Calculated properties

[r²SCAN] Ti3CS3 (P2_1/m, #11): interband ε2 (3 eV) = 7.6, interband ε2 (5 eV) = 11